Formula & Case & Method & Remark & Result \\
\hline
face-centered cubic Au & substitutional chromium atom & GGA-PBEsol & - & local magnetic moment on the solute atom 3.5 Bohr magnetons; total magnetization change on defect formation 4.2 Bohr magnetons \\
gas-phase dissociation MoCl4(NEt2) → MoCl4 + NEt2 & - & ωB97M-V//ωB97X-D3(BJ) & not checked against measurements & D_0 1.75 eV \\
amorphous In-Ga-Zn oxide (In:Ga:Zn = 5:1:3) & In atom (bonded to 5 O; to 6 O without the defect; 2.50 Å from the defect) at an O vacancy holding one H (charge +1; as H on metal; the missing O was bonded to 3 In and 1 Zn; nearest metals Zn at 1.8 Å, In at 2.2 Å, In at 2.3 Å, In at 2.5 Å and In at 3.6 Å) & HSE06 on r²SCAN geometries & such values missed their lab check, which had only other elements; a learned potential made the glass & C_Q(¹¹⁵In) 190 MHz \\
Cl substituting for Al at the metastable form of the coincidence interface of Al3Sc(111) with N-terminated wurtzite AlN(000-1) & one solute atom per 1.16 nm², matched at 4:13 surface cells, rotated by 13.9°, AlN strained by 3.2% and 3.2% & GGA-PBEsol & the same calculation in r2SCAN missed its lab check; an idealized interface, with no sites tried inside the AlN; the clean interface may be only metastable; the fracture surfaces are metastable; the conductor would break within itself first & Rice-Wang embrittlement energy per solute atom, signed negative for embrittlers and positive for cohesion enhancers, solute ending up on the Al$_3$Sc fracture surface -2.22 eV \\
cyclo[CCH$_2$CH$_2$CHCCHCH$_2$CH]* → cyclo[CCCH$_2$CH$_2$CCHCH$_2$CH]* + H* on Ir(111) & - & r²SCAN+rVV10//rev-vdW-DF2 & the same calculation in rev-vdW-DF2 missed its lab check & energy barrier for the surface reaction from the adsorbed initial state 0.21 eV \\
isolated slab with 8 metal-atom layers built from bulk ferroelectric Pca21 HfO$_2$ in the (011) orientation & polar along c, each face carrying 3 × 2 F in place of 3 O per 37 Å² & r²SCAN on r²SCAN+rVV10 geometries & not checked against measurements; includes the effect of the field from its faces' net charge; rough, as the bare film leaves this phase & ΔE$_{rxn}$ per O exchanged for 2 F (clean-slab reference, HF consumed, H$_2$O formed, negative if favored) -1.771 eV \\
electron-impact ion-pair formation from gas-phase ICN giving I⁺ and CN⁻ & parent molecule: cyanogen iodide & CCSD(T)//ωB97X-D3(BJ) & not checked against measurements & reaction threshold energy from thermochemistry at 0 K 9.65 eV \\
wurtzite Al0.67Sc0.33N with C on 2.08% of the anion sites and O on 2.08% of the anion sites & stress-free, one quasi-random Al32Sc16CN46O cell & GGA-PBEsol & - & basal-plane static dielectric constant at fixed strain 10.05; κ$_{33}$ (static, fixed strain) 14.57 \\
bare molybdenum(110) & reaction Mo(C6H6)2 → C12H11Mo* + H* (by C-H scission) at a full inhibitor layer of acetylacetone (enol) (bound by Hacac → C5H7O2* + ½ H2; 3.3 per nm²), at a gas pressure of 10 Pa, in a 1.54 nm² simulation cell & transition-state theory on rev-vdW-DF2//r²SCAN+rVV10 & not checked against measurements; a spectator ligand has slipped on or left its metal; a structure isn't fully relaxed; assumes that the H is carried off; with estimated vibrations & common logarithm of the net per-site reaction rate in s⁻¹ at 150 °C, competition from other reactions ignored -32.0; common logarithm of the net per-site reaction rate in s⁻¹ at 250 °C, competition from other reactions ignored -26.1; common logarithm of the net per-site reaction rate in s⁻¹ at 350 °C, competition from other reactions ignored -22.0 \\
aqueous-phase [CrO$_2$Cl$_2$(H$_2$O)$_2$] & distorted octahedral coordination, spin singlet & B3LYP-D4/C-PCM with no outer waters & - & bond length d(Cr-Cl) 2.277 angstrom; Cr–oxo bond length 1.557 angstrom; minimum Cr–O(H2O) bond distance 2.272 angstrom; longest Cr–water bond distance 2.280 angstrom \\
gaseous MoO2Cl(OH) & name: chloro(hydroxo)dioxomolybdenum & binary-encounter-Bethe (BEB) theory on Hartree-Fock orbitals with an ωB97M-V threshold & not checked against measurements; Hartree-Fock's electronic state may differ from DFT's & total electron-impact ionization cross section at 100 eV 10.5 Å²; total electron-impact ionization cross section at 200 eV 8.97 Å²; total electron-impact ionization cross section at 500 eV 5.57 Å²; total electron-impact ionization cross section at 1000 eV 3.45 Å² \\
SiCl/Rh(211) & supercell area of 1.07 nm² & rev-vdW-DF2 & - & work function at a coverage of 5.6 per nm² 5.56 eV; adsorbate Bader charge, averaged over the adlayer, at 5.6 adsorbates/nm² 0.63 e; work function at a coverage of 7.5 per nm² 5.48 eV; adsorbate Bader charge, averaged over the adlayer, at 7.5 adsorbates/nm² 0.66 e; work function at a coverage of 9.4 per nm² 5.34 eV; adsorbate Bader charge, averaged over the adlayer, at 9.4 adsorbates/nm² 0.67 e \\
bare Cu(111) & reaction [C6H6N]* + HfCpCl3 → Cl* + [C6H6N]Hf(C5H5)Cl2 (HfCpCl3 = trichloro(cyclopentadienyl)hafnium) at a full inhibitor layer of aniline (bound by aniline → C6H6N* + ½ H2; 5.4 per nm²), less one molecule per cell,, 1.48 nm² cell, gas at 10 Pa & transition-state theory on r²SCAN+rVV10 & not checked against measurements; a lower path may exist; with estimated vibrations & log10 of the first-order pre-exponential factor for reaction of the adsorbed species in s⁻¹ at 250 °C 12.7; log10 of the rate constant from the adsorbed state in s⁻¹ at 250 °C -12.2 \\
the gas-phase abstraction Ru(EtCp)2 + CH3 → Ru(cyclo[C(CH2CH2)CHCHCHCH])(EtCp) + CH4 & - & PBE0-D3(BJ)//ωB97X-D3(BJ) & the same calculation in ωB97M-V missed its lab check on transition metals' reaction enthalpies & enthalpy of reaction at 298 K -19.1 kJ mol⁻¹ \\
polar orthorhombic (Pca21) HfO2 with B on 12.5% of the cation sites and compensating vacancies on 3.12% of the O sites & stress-free, one quasi-random Hf28B4O62 cell & r²SCAN+rVV10 & - & mean strain-clamped static permittivity, electronic plus ionic 19.9; ε$_{11}$^S (static, a = long axis) 17.2; strain-clamped static dielectric constant ε$_{bb}$ 20.1; polar-axis (c) static dielectric constant, strain-clamped 22.3 \\
Si(100)-(2×1), with one OH and one H on each dimer, and every OH on the same side of the row & surface Si atom (bonded to 3 Si, and to O of the adsorbate; 4.2 Å below the adsorbate-free surface's top heavy atom; one of 4 alike) beside reacted RuO4 (split into O2Ru (on Si) and 2 × O (on Si)), coverage 0.85 per nm² & r²SCAN ΔSCF on r²SCAN+rVV10 geometries & its lab check passed, but had no case like this; other products may be lower & Si 2p3/2 binding energy (referenced to the vacuum level of the adsorbate-free surface, calibrated to one measured line) 104.23 eV; Si 2p3/2 chemical shift referenced to the substrate's own Si 2p3/2 line 0.66 eV; initial-state contribution to the substrate-referenced silicon 2p3/2 binding-energy shift 0.43 eV; relaxation contribution to the Si 2p3/2 chemical shift with respect to the substrate peak 0.23 eV \\
reaction HCOOH* → HCO* + OH* on Ru(0001) precovered with 1.9 (EtCp) per nm² & supercell area of 1.59 nm² & harmonic transition-state theory on rev-vdW-DF2 & this method missed its lab check on clean surfaces' barriers & log10 of the rate constant of the forward reaction in s⁻¹ at 200 °C 10.0; log10 of the rate constant of the forward reaction in s⁻¹ at 300 °C 10.4; log10 of the rate constant of the forward reaction in s⁻¹ at 400 °C 10.7 \\
polar o-phase of ZrO$_2$ (space group Pca2_1) doped with Mo at 6.25% of cation sites and charge-balanced by vacancies on 3.12% of cation sites & 0 GPa, Zr$_{29}$Mo$_2$O$_{64}$ quasirandom supercell, single configuration & r²SCAN+rVV10 & not checked against measurements & calculated VBM–CBM gap (counting any defect levels) 2.21 eV \\
gas-phase dissociative ionization e⁻ + ZrCp(NH2)2 → Zr(NH2)2 + Cp⁺ + 2 e⁻ & - & B2GP-PLYP-D3(BJ)//ωB97X-D3(BJ) & not checked against measurements; a ground state's spin is unsure & reaction threshold energy from thermochemistry at 0 K 12.97 eV \\
amorphous SiOCN with 11 at.% H (Si$_{40}$O$_{40}$N$_{18}$C$_{10}$H$_{14}$ model) & reaction Si-N + H2 → Si-H + H-N of one molecule with one Si-N bond, at one 1.74 Å bond picked for a low transition state, with the attacked Si bonded to 1 O, 1 N and 2 C, and the leaving N to 1 H and 2 Si at angles of 113° and 121° to the bond & transition-state theory on r²SCAN+rVV10 & not checked against measurements; the glass is a bond-switching model; the highest of 2 saddles; no tunnelling or back reaction & log₁₀ A (pre-exponential factor A in s⁻¹, with zero-point correction, 25 °C) 9.5; log10 of the rate constant in s⁻¹ from the pre-reaction complex at 400 °C -4.8; log10 of the rate in s⁻¹, normalized per bond, at the equilibrium gas loading for 1 bar and 400 °C -7.3; log₁₀ A (pre-exponential factor A in s⁻¹, with zero-point correction, 400 °C) 9.4; log10 of the rate constant in s⁻¹ from the pre-reaction complex at 900 °C 1.1; log10 of the rate in s⁻¹, normalized per bond, at the equilibrium gas loading for 1 bar and 900 °C -1.5 \\
bare TiN(100) & WCl5 adsorbed on a full inhibitor layer of butanethiol (bound by BuSH → C4H9S* + ½ H2; 5.6 per nm²), 1.78 nm² cell & rev-vdW-DF2//r²SCAN+rVV10 & not checked against measurements; the reference layer relaxed to a lower form & energy of molecular adsorption, with negative values meaning bound -0.56 eV \\
monolayer PtS$_2$ supported by a polar CuInP$_2$S$_6$ monolayer & polar layer strained into a √3×√3 on 1×1 coincidence cell at 30° rotation, its side without copper facing PtS$_2$ and its dipole pointing the opposite way & HSE06 on r²SCAN+rVV10 geometries & not checked against measurements & calculated VBM–CBM gap 2.58 eV \\
gas-phase protolysis MoH2Cp2 + HCOOH → MoH(HCOO)Cp2 + H2 & - & transition-state theory with Eckart tunneling on PW6B95-D3(BJ)//ωB97X-D3(BJ) & the same calculation in ωB97M-V missed its lab check on rates & log10 k$_{HPL}$ at 100 °C (k in cm³/molecule/s) -32.2; log10 k$_{HPL}$ at 200 °C (k in cm³/molecule/s) -28.3; log10 k$_{HPL}$ at 300 °C (k in cm³/molecule/s) -25.8; log10 k$_{HPL}$ at 400 °C (k in cm³/molecule/s) -23.9 \\
a-Ta$_2$O$_5$ slab with 4.7 surface OH per nm² & reaction O-H* + Hf(NEtMe)4 → O-Hf(NEtMe)3* + HNEtMe (Hf(NEtMe)4 = tetrakis(ethylmethylamido)hafnium), at a gas pressure of 10 Pa, in a 1.27 nm² simulation cell & transition-state theory on ωB97M-V//r²SCAN+rVV10 & r2SCAN+rVV10 missed its lab check on sticking probabilities; an upper limit; no saddle was found; one patch of a glass that a learned potential made; the slab has a lower form & log10 of the probability of reaction per gas-surface collision at 250 °C 0.0 \\